formula  symmetry  system  functional  result  experiment
Pb₅SnZnSe₇  R3m  +1% [0001] uniaxial strain  DFT-r2SCAN  calculated smallest direct gap 0.820 eV  -
NaAlS₂  R3m  same cell size and shape as AgAlS₂  TASK  calculated smallest direct gap 4.662 eV  -
BiOF  R-3m  -  GAM  calculated smallest direct gap 3.296 eV  BiOF (P4/nmm): band gap = 3.6 eV (direct)
C₆H₄Br₂O₂S  Pc  (001) biaxial strain, ε = -2%  HSE06+D3(BJ)  calculated smallest direct gap 4.120 eV; hole effective mass (harmonic mean over directions) 3.994 mₑ  -